DFT results

r²SCAN run on Ni5Ir (P-62m) finished: absorption of a small sphere in water (400 to 700 nm) = 11 μm²/μm³, absorption of a small sphere in water (700 to 1350 nm) = 3.1 μm²/μm³
r²SCAN run on Mn3As2 (Cmc21) finished: volume = 17.1 Å³/atom
r²SCAN run on La₃Ru₃Al (Cmcm, #63) finished: resistivity times mean free path along worst axis = 32.6 ×10⁻¹⁶ Ω m²
r2SCAN+rVV10 shifted to the HSE06 gap run on ordered FrIn₀.₅Ga₀.₅I₃ (Fm-3m, #225) finished: refractive index at long wavelengths = 2.74, electronic permittivity = 7.50, refractive index at 589 nm = 1.87, onset of direct absorption at 1 per μm = 1.32 eV, computed onset above band gap = 0.87 eV, onset of direct absorption at 10 per μm = 1.32 eV